First-principles data

| formula | case | theory | remark | Ta 4f7/2 BE (vs. E_F, one-point calibration to experiment) [eV] | binding energy offset of the tantalum 4f7/2 photoemission peak from the substrate's own peak [eV] | Ta 4f7/2 CLS in the initial-state approximation, relative to the substrate peak [eV] | final-state relaxation term in BE(Ta 4f7/2) − BE(substrate Ta 4f7/2) [eV] |
|---|---|---|---|---|---|---|---|
| bare Ta(110) | surface Ta atom (bonded to 10 Ta, and to 2 Cl of the adsorbate; 0.2 Å above the adsorbate-free surface's top heavy atom; one of 2 alike) beside the adsorbed product of the step TiCl3* → TiCl2* + Cl* (earlier: TiCl4 dissociates at its bond to Cl), coverage 0.81 per nm² | r2SCAN ΔSCF on r2SCAN+rVV10 geometries | its lab check passed, but had no case like this; may be in another magnetic state; the product may have lower forms | 22.36 | 0.80 | 0.92 | -0.12 |